First-principles data

| formula | system | functional | remark | band shift ΔE in cation layer 1 (defective minus pristine, Fermi levels aligned) [eV] | band shift ΔE in cation layer 2 (defective minus pristine, Fermi levels aligned) [eV] | band shift ΔE in cation layer 3 (defective minus pristine, Fermi levels aligned) [eV] | band shift ΔE in cation layer 4 (defective minus pristine, Fermi levels aligned) [eV] | band shift ΔE in cation layer 5 (defective minus pristine, Fermi levels aligned) [eV] | band shift ΔE in cation layer 6 (defective minus pristine, Fermi levels aligned) [eV] |
|---|---|---|---|---|---|---|---|---|---|
| wurtzite-phase Al₀.₆₇Sc₀.₃₃N (0001) layer between two grounded Ti-terminated TiN (111) contacts | 8 cation planes thick, ordered alloy with zigzag chains of the rarer cation, rock-salt TiN strained to fit the film, abrupt single-domain model, polarized from bottom to top, with one added N atom in the layer of cation plane 2 from the bottom, one per 55 Å², neutral cell, planes counted from the interface that the polarization points away from | r2SCAN+rVV10 | not checked against measurements; the electrode is strained by up to 5.6% | 0.07 | 0.43 | 0.29 | 0.30 | 0.24 | 0.15 |
| a shorted capacitor of wurtzite AlN (0001) between O-ended RuO2(101) electrodes | 8 cation planes thick, rutile RuO2 strained to fit the film, single domain, polarized from bottom to top, with one N vacancy in the outermost layer at the bottom interface, one per 50 Å², neutral cell, planes counted from the interface that the polarization points away from | r2SCAN+rVV10 | not checked against measurements; an electrode reconstructed; the defect may be spread over several sites | -0.05 | -0.15 | -0.15 | -0.13 | -0.10 | -0.07 |
| wurtzite Al₀.₆₇Sc₀.₃₃N(0001) film sandwiched between two Pt(111) electrodes under short-circuit boundary conditions | 8 cation planes thick, ordered alloy with zigzag chains of the rarer cation, fcc Pt strained to fit the film, abrupt single-domain model, polarized from bottom to top, with one added H atom in the layer of cation plane 5 from the bottom, one per 55 Å², neutral cell, planes counted from the interface that the polarization points away from | r2SCAN+rVV10 | not checked against measurements | -0.17 | -0.37 | -0.54 | -0.66 | -0.95 | -0.62 |
| a shorted capacitor of polar (Pca21) Hf0.5Zr0.5O2 (001) between Ti-ended TiN(111) electrodes | 8 cation planes thick, ordered alloy, rock-salt TiN strained to fit the film, abrupt single-domain model, polarization counted from cubic fluorite, polarized from bottom to top, with one added O atom between cation planes 7 and 8 from the bottom, one per 79 Å², neutral cell, planes counted from the interface that the polarization points away from | r2SCAN+rVV10 | not checked against measurements; the added atom left the layer that it was put in; the film became distorted at an interface | 0.00 | 0.02 | 0.04 | 0.05 | 0.04 | -0.02 |